1. isolated Ni⁰–Pb⁰ atom pair, lowest electronic state found, head-on collision, by centre-of-mass energy: scalar-relativistic CCSD(T) (remark: not checked against measurements; lacks spin-orbit coupling, which matters here) distance of closest approach (at 1 eV) 1.868 Å, distance of closest approach (at 3 eV) 1.784 Å, distance of closest approach (at 10 eV) 1.617 Å, distance of closest approach (at 300 eV) 0.903 Å
2. an isolated pair of neutral Ru and Tl atoms, lowest electronic state found, head-on collision, by centre-of-mass energy: scalar-relativistic ωB97M-V (remark: not checked against measurements) distance of closest approach (at 300 eV) 0.991 Å, distance of closest approach (at 1000 eV) 0.747 Å, distance of closest approach (at 3000 eV) 0.548 Å
3. isolated F⁰–Cu⁰ atom pair, lowest electronic state found, head-on collision, by centre-of-mass energy: scalar-relativistic Hartree-Fock (remark: not checked against measurements) distance of closest approach (at 1 eV) 1.371 Å, distance of closest approach (at 3 eV) 1.312 Å, distance of closest approach (at 10 eV) 1.187 Å, distance of closest approach (at 30 eV) 1.016 Å, distance of closest approach (at 100 eV) 0.787 Å, distance of closest approach (at 300 eV) 0.580 Å